Computed values

Calculations on N_O in amorphous In-Ga-Zn-O (In:Ga:Zn = 1:1:2) (on a threefold O site with Ga (1.79, 1.85 Å) and Zn (1.94 Å) neighbors in the defect-free host, Fermi energy at the conduction band edge, with respect to ½N$_2$ and ½O$_2$) with DD-PBE0 (remark: a learned potential made the glass; not checked against measurements, and a related check on crystals missed; one site in one model) yield a formation energy (charge +1) of 5.76 eV and a formation energy (charge -1) of 3.15 eV.
With r2SCAN meta-GGA, we obtain for an O atom (bonded to 2 In and 1 Ga; 2.71 Å from the defect) at an O vacancy holding two H (charge +2; as one H on metal and a hydroxyl; the missing O was bonded to 3 In; nearest metals In at 1.9 Å, In at 2.1 Å, In at 2.3 Å, In at 3.1 Å and Ga at 3.3 Å) in a-In–Ga–Zn–O with cation ratio In:Ga:Zn = 2:1:1 (remark: not checked against measurements; a learned potential made the glass; without the cell's charged background, about 0.2 eV higher per unit of positive charge; with the core hole its sign may differ) an initial-state O 1s binding-energy shift (relative to its element's mean in the defect-free film) of -0.33 eV and an initial-state O 1s binding-energy shift (relative to the same atom without the defect) of 0.09 eV.
Calculations on CHCCHC* on Rh(111) with rev-vdW-DF2 yield a shortest bond from adsorbate C to surface Rh of 1.95 Å, a longest C-C bond length within the adsorbate of 1.44 Å and a C-H bond length within the adsorbate of 1.09 Å.
With r2SCAN meta-GGA, we obtain for a Ga atom (bonded to 5 O; 3.43 Å from the defect) at an O vacancy (charge 0; the missing O was bonded to 3 Ga; nearest metals Ga at 1.3 Å, Ga at 1.8 Å, Ga at 1.9 Å, Ga at 3.2 Å and Ga at 3.4 Å) in amorphous Ga2O3 (remark: not checked against measurements; a learned potential made the glass; includes a lasting rearrangement of the glass; with the core hole its sign may differ) an initial-state Ga 1s binding-energy shift (relative to its element's mean in the defect-free film) of -0.14 eV and an initial-state Ga 1s binding-energy shift (relative to the same atom without the defect) of 0.03 eV.
With r2SCAN+rVV10, we obtain for the etch step (*Si)2Si(OH)2 + H2O(g) + H2O(g) → (*Si)Si(OH)3 + *SiH + H2O(g) (H2O breaking the Si-Si back bond, with a second H2O as the proton's relay; once the site has reacted with 1 H2O) on Si(100)-(2×1) slab fully H-capped at the dimers, one H per dimer atom (surface unit cell of 1.18 nm²) a zero-point correction to the activation barrier (from the adsorbed state) of -0.03 eV, a zero-point correction to the transition-state energy (relative to the separated reactants) of 0.18 eV, a zero-point correction to the co-adsorption energy of both molecules before reaction of 0.21 eV and a zero-point correction to the reaction energy (from the separated reactants to the separated products) of 0.03 eV.
With r2SCAN (VASP), we obtain for Sb_Ge at the ISF on the (111) plane in cubic germanium (Fd$\bar{3}$m, no. 227) (charge state 0, with its electron or hole retained, as under heavy doping) (remark: not checked against measurements) a segregation energy (on the site nearest the fault plane, negative if bound) of -0.073 eV.
With PBEsol ΔSCF on r2SCAN+rVV10 geometries, we obtain for a surface O atom (bonded to H and Si, and to Ta of the adsorbate; donating an H bond to O; 0.2 Å below the adsorbate-free surface's top heavy atom) beside intact adsorbed TaCl5 on α-cristobalite SiO2(101) with 4.9 single silanols per nm² (coverage 0.61 per nm²) (remark: its lab check passed, but had no case like this) a core-level O 1s binding energy (from the vacuum level of the adsorbate-free surface, calibrated to one measured line) of 539.07 eV and a core-level O 1s binding-energy shift (relative to the substrate's own line) of 1.13 eV.
With PBE0-D3(BJ)/SMD//B3LYP-D4, we obtain for the SiH$_2$(OH)-Si(GeH$_3$)$_3$/OH⁻ etch reaction (SiGe cluster model, Si-Si bond breaking, aqueous) (1 M etchant, 3 more waters treated explicitly, associative channel) (remark: this method missed its lab check) a Gibbs energy barrier at 25 °C (largest rise from the reactants or any minimum reached first) of 58.4 kJ/mol and a log10 of the Eyring rate per bond in s⁻¹ (25 °C, 1 mol/L of etchant) of 2.6.
With PBE0-D3(BJ)//ωB97X-D3(BJ), we obtain for the gas-phase dissociative ionization e⁻ + Sb(vinyl) → Sb + C2H3⁺ + 2 e⁻ (remark: not checked against measurements) a thermochemical threshold energy at 0 K of 11.21 eV.
With rev-vdW-DF2//r2SCAN+rVV10, we obtain for dicarbonyl(cyclopentadienyl)(ethyl)ruthenium adsorbed on OH-terminated amorphous Al$_2$O$_3$ (7.2 OH nm⁻²) (1.11 nm² surface unit cell) (remark: not checked against measurements; includes a surface proton's move; one patch of a glass that a learned potential made; the slab has a lower form) a molecular adsorption energy (negative if bound) of -0.82 eV.
With rev-vdW-DF2, we obtain for P2/RuSi(110) (CsCl-type, Ru/Si-terminated) a net Bader charge on the adsorbate of -0.64 e, a work function change on adsorption (one adsorbate per 0.97 nm²) of 0.02 eV and a highest harmonic wavenumber of the adsorbate of 321 cm-1.
Calculations on the complex formed by N at the C position and S at the C position ($\mathrm{N_{C}}$–$\mathrm{S_{C}}$) in 4H-carborundum (P6$_3$mc, no. 186) (4H polytype, charge +1, Cs symmetry, local vibrational mode: the highest of 2, in a phonon gap) with r2SCAN meta-GGA (remark: its lab check passed, but had no case like this) yield an isotope shift of the harmonic wavenumber (¹⁵N in place of ¹⁴N at the defect's N) of -13.3 cm-1.
With r2SCAN meta-GGA, we obtain for an O atom (bonded to 1 In, 1 Ga and 2 Zn; 3.17 Å from the defect) at an O vacancy (charge +2; the missing O was bonded to 2 In, 1 Ga and 1 Zn; nearest metals Zn at 2.5 Å, In at 2.5 Å, Ga at 2.7 Å, In at 2.8 Å and Zn at 3.1 Å) in non-crystalline InGaZnO$_4$ (remark: not checked against measurements; a learned potential made the glass; without the cell's charged background, about 0.2 eV higher per unit of positive charge; with the core hole its sign may differ) an initial-state O 1s binding-energy shift (relative to its element's mean in the defect-free film) of -0.01 eV and an initial-state O 1s binding-energy shift (relative to the same atom without the defect) of -0.04 eV.
Calculations on a Ga atom (bonded to 4 O; 2.75 Å from the defect) at interstitial H (charge -1; as a hydroxyl; nearest metals Ga at 2.4 Å, Zn at 2.5 Å, Zn at 2.5 Å, In at 2.6 Å and Ga at 2.8 Å) in a-In–Ga–Zn–O with cation ratio In:Ga:Zn = 1:2:1 with LAK on r2SCAN geometries (remark: such values missed their lab check; a learned potential made the glass; metals trap two of the electrons, and in HSE06 such forms are almost never as stable as charge +1) yield a quadrupole coupling C_Q of ⁷¹Ga of 26.9 MHz.
Calculations on titanium-doped ZrO$_2$ in the polar Pca2_1 phase, Ti on 6.25% of cation sites (ε$_{biax}$ = -3%, (001) film, one Zr$_{30}$Ti$_2$O$_{64}$ SQS, monodomain, axes: 1 long, 3 along P (P = 0 in fluorite)) with DFT (PBEsol) (remark: not checked against measurements; functionals disagree widely) yield a piezoelectric constant e33 of -0.44 C/m².
With DFT (PBEsol), we obtain for a perovskite SrTiO$_3$ supercell of 4 formula units with 1 Ti replaced by Y and another 1 by Nb (most stable configuration found, fully relaxed, P1 symmetry, pseudocubic a ≤ b ≤ c) (remark: not checked against measurements; the cell is polar, so this may be a frozen ferroelectric's response; omits the quantum motion that keeps real SrTiO3 non-polar; includes local shifts around the defects) an ionic polarization from formal charges of 23.3 μC/cm².